Calculated properties

## cuprite-type silver oxide, -1.5% equibiaxial strain in (001), other strain components zero
PET-OMat-S (machine-learned potential) results
energy relative to the unstrained structure: 3.832 meV per atom
mean in-plane stress (negative in compression): -2.229 GPa

## Sn3CuO4, 2D slab, +1.5% in-plane uniaxial strain perpendicular to the shortest lattice vector
MACE-MPA-0 (machine-learned potential) results
energy relative to the unstrained structure: 1.490 meV per atom
uniaxial membrane stress (negative in compression): 0.857 N/m